orthorhombic W₂Mo₂RuRhCo₁₀ [Imm2, #44] by GGA-PBEsol → average distance from Ru to its 12 nearest neighbors 2.549 angstrom
orthorhombic Ti₂Ta₂CoRu₃Al₈ [Fmm2, #42] by r²SCAN → average distance from Ru to its 12 nearest neighbors 2.682 angstrom
W4Ru3Ir [Fmm2] by r²SCAN → average distance from Ru to its 12 nearest neighbors 2.761 angstrom
orthorhombic RuIrCo₂Zn₁₂ [Fmm2, #42] by r²SCAN → average distance from Ru to its 12 nearest neighbors 2.648 angstrom
orthorhombic CoRuPt₂Ni₃ [Imm2, #44] by r²SCAN → average distance from Ru to its 12 nearest neighbors 2.648 angstrom
RuRh3Co5 [Fmm2] by r²SCAN → average distance from Ru to its 12 nearest neighbors 2.618 angstrom